DFT results

crystal & case & functional & remark & result \\
\hline
(10-10) surface of β-Si3N4 bearing 4.5 NH2 and 4.5 NH per square nanometer & band of the antisymmetric C-H stretch of CH3 bonded to N (the 2nd highest in wavenumber of 3 such; 4 modes per cell) at the reacting site after the step N-H* + Hf(NMe2)4 → N-Hf(NMe2)3* + HNMe2, 1.3 nm² per periodic cell & rev-vdW-DF2 & the product may have lower forms & mean length of the stretching bonds 1.112 Å \\
hydroxylated (-111) face of monoclinic-phase ZrO2 with bridge-bonded OH at an areal density of 4.5 nm⁻² & band of the O-H stretch of OH bonded to Hf and two Zr (one mode per cell) at the reacting site after the step O-HfCl3* + H2O → O-HfCl2(OH)* + HCl (earlier: HfCl4 binds at O-H and loses Cl as HCl), 1.3 nm² per periodic cell & r2SCAN+rVV10 & the product may have lower forms & mean length of the stretching bonds 0.967 Å; Cartesian force constant between the bond's two atoms (along the bond) 47.3 eV/Å² \\
uncovered (110) face of molybdenum & band of the symmetric Mo-B stretch of B bonded to four Mo (one mode per cell) at the reacting site after the step BH3 → BH2* + H*, 1.1 nm² per periodic cell & DFT (PBEsol) & the product may have lower forms & mean length of the stretching bonds 2.330 Å \\
OH-terminated amorphous InGaZnO4 (6.9 OH nm⁻²) & band of the Hf-O stretch of OH bonded to Ga and Hf (one mode per cell) at the reacting site after the step O-HfCl3* + H2O → O-HfCl2(OH)* + HCl (earlier: HfCl4 binds at O-H and loses Cl as HCl), 1.2 nm² per periodic cell & DFT (PBEsol) & one small patch, and a learned potential made the glass; other bonds also changed, which the equation doesn't show; the product may have lower forms & mean length of the stretching bonds 2.087 Å \\
(101) surface of α-cristobalite SiO2 with 4.9 Q³ silanols/nm² & band of the Mo-N stretch of NH bonded to Mo and N (one mode per cell) at the reacting site after the step O-MoCl4* + N2H4 → O-MoCl3(NHNH2)* + HCl (earlier: MoCl5 binds at O-H and loses Cl as HCl), 1.6 nm² per periodic cell & DFT (PBEsol) & the product may have lower forms & mean length of the stretching bonds 1.943 Å \\
uncovered TiN(100) & band of the Mo-O stretch of O bonded to Mo and Ti (mixed with the Ti-O stretch of O bonded to Mo and Ti; the lower in wavenumber of 2 such; one mode per cell) at the reacting site after the step MoO2Cl2 → MoO2Cl* + Cl*, 1.2 nm² per periodic cell & r2SCAN+rVV10 & the product may have lower forms & mean length of the stretching bonds 1.870 Å; Cartesian force constant between the bond's two atoms (along the bond) 18.6 eV/Å²; share of the named motion in the band 76 % \\
uncovered (111) face of iridium & band of the antisymmetric C-H stretch of CH2 bonded to C and Ir (one mode per cell) at the reacting site after the step Ru(EtCp)2 → C14H17Ru* + H* (Ru(EtCp)2 dissociates at a C-H bond of an ethyl's CH3), 1.0 nm² per periodic cell & DFT (PBEsol) & the product may have lower forms & mean length of the stretching bonds 1.106 Å \\
hydroxylated monoclinic HfO2(-111), with 2.3 terminal OH and 2.3 bridging OH per nm² & band of the symmetric Mo-O stretch of O bonded to Hf and Mo (one mode per cell) at the reacting site before the step O-MoO2Cl* + H2O → O-MoO2(OH)* + HCl (earlier: MoO2Cl2 binds at O-H and loses Cl as HCl), 1.3 nm² cell & r2SCAN+rVV10 & - & mean length of the stretching bonds 1.761 Å; Cartesian force constant between the bond's two atoms (along the bond) 33.4 eV/Å² \\
(2×1)-reconstructed Si0.5Ge0.5(100) surface with each dimer atom capped by a single H & band of the Ge-H stretch of GeH bonded to three Si (one mode per cell) at the reacting site after the step Si-H* + Hf(NEtMe)4 → Si-Hf(NEtMe)3* + HNEtMe, 1.2 nm² per periodic cell & r2SCAN+rVV10 & one random arrangement of the alloy; the product may have lower forms & mean length of the stretching bonds 1.545 Å; Cartesian force constant between the bond's two atoms (along the bond) 14.5 eV/Å² \\
hydroxylated α-Al2O3(0001) slab bearing 15.3 bridging OH per square nanometer of surface & band of the C-H stretch of CH bonded to two C (5 modes per cell) at the reacting site after the step O-H* + SiPh(OMe)3 → O-SiPh(OMe)2* + MeOH, 1.4 nm² per periodic cell & r2SCAN+rVV10 & the product may have lower forms & mean length of the stretching bonds 1.086 Å; Cartesian force constant between the bond's two atoms (along the bond) 31.9 eV/Å² \\
(10-10) surface of AlN with one OH group bonded to each outermost aluminum and one hydrogen atom to each outermost nitrogen & band of the Al-O stretch of OH bonded to Al (mixed with the motion of the slab's own bonds; 2 modes per cell) at the reacting site after the step O-H* + SiMe3(NMe2) → O-SiMe3* + HNMe2, 0.9 nm² per periodic cell & rev-vdW-DF2 & the product may have lower forms & mean length of the stretching bonds 1.748 Å \\
clean Si(001)-2×1, with its top two layers of Ge & band of the As-H stretch of AsH2 bonded to Ge (2 modes per cell) at the reacting site after the step AsH3(g) → AsH2* + H* (at the two atoms of one dimer (bare Ge and bare Ge)), 2.4 nm² cell & rev-vdW-DF2 & the product may have lower forms & mean length of the stretching bonds 1.542 Å \\
uncovered (0001) face of ruthenium & band of the symmetric C-H stretch of CH3 bonded to C (2 modes per cell) at the reacting site after the step ZnEt* → Zn* + Et* (earlier: ZnEt2 dissociates at its bond to Et), 1.0 nm² per periodic cell & r2SCAN+rVV10 & the product may have lower forms & mean length of the stretching bonds 1.096 Å; Cartesian force constant between the bond's two atoms (along the bond) 29.0 eV/Å² \\
uncovered (111) face of silver & band of the antisymmetric Ag-N stretch of N bonded to two Ag and two C (mixed with the torsion of CH3 bonded to N; skeletal bend at N bonded to two Ag and two C; one mode per cell) at the reacting site after the step SiMe3(NMe2) → SiMe3* + NMe2*, 1.2 nm² per periodic cell & rev-vdW-DF2 & the product may have lower forms & mean length of the stretching bonds 2.291 Å \\
OH-functionalized 4H-SiC(0001) with one group per top-layer Si atom & band of the antisymmetric C-H stretch of CH3 bonded to N (the higher in wavenumber of 2 such; 4 modes per cell) at the reacting site after the step O-H* + Hf(NMe2)4 → O-Hf(NMe2)3* + HNMe2, 1.0 nm² per periodic cell & r2SCAN+rVV10 & an idealized termination; the product may have lower forms & mean length of the stretching bonds 1.093 Å; Cartesian force constant between the bond's two atoms (along the bond) 29.6 eV/Å² \\
W(110)-(2×1)-O surface, 0.5 ML O in threefold hollows & band of the W-O stretch of O bonded to Hf and three W (the 3rd highest in wavenumber of 3 such; one mode per cell) at the reacting site after the step HfCl4 → HfCl3* + Cl*, 1.1 nm² per periodic cell & DFT (PBEsol) & the product may have lower forms & mean length of the stretching bonds 2.261 Å \\